Computed values

With the study of adsorption in HSE06 (starting from r²SCAN's structures), we obtain for the (100) surface plane of rock-salt NiO a HSE06 adsorption energy of O of 3.85 eV, an OH adsorption energy (HSE06) of 1.94 eV and a ΔE_ads(O) − ΔE_ads(OH) (HSE06) of 1.91 eV.

With the study of adsorption in HSE06 (starting from r²SCAN's structures), we obtain for the (110) surface plane of chalcopyrite ZnSiAs2 in I-42d a HSE06 adsorption energy of O of 0.34 eV, a HSE06 adsorption energy of S of -0.14 eV and an oxygen adsorption energy minus sulfur adsorption energy with the HSE06 hybrid functional of 0.48 eV.